Task: estimate the DFT (r2SCAN) result for CuAl3As2Te2 (space group P-4m2).
Answer: CBM effective mass 0.38 m_e